Simulation summary

We ran LAK on r2SCAN geometries on a Ga atom (bonded to 4 O; 3.30 Å from the defect) at an O vacancy holding two H (charge +2; as one H on metal and a hydroxyl; the missing O was bonded to 2 Ga and 1 Zn; nearest metals Ga at 1.8 Å, Ga at 2.1 Å, Zn at 2.5 Å, Ga at 2.9 Å and Ga at 3.1 Å) in non-crystalline Ga-Zn oxide of metal composition Ga:Zn = 5:1 (remark: such values missed their lab check; a learned potential made the glass; the sign means little, as η is near 1) and found that its ⁷¹Ga quadrupole coupling constant (C_Q) is 19.9 MHz.

We ran HSE06 on r2SCAN geometries on a Ga atom (bonded to 4 O; 3.87 Å from the defect) at an O vacancy holding one H (charge -1; as H on metal; the missing O was bonded to 3 Ga; nearest metals Ga at 1.7 Å, Ga at 1.8 Å, Ga at 2.2 Å, In at 3.2 Å and Ga at 3.4 Å) in non-crystalline In-Ga oxide of metal composition In:Ga = 1:5 (remark: such values missed their lab check; a learned potential made the glass; metals trap two of the electrons, and in HSE06 such forms are almost never as stable as charge +1) and found that its ⁷¹Ga quadrupole coupling constant (C_Q) is 21.3 MHz.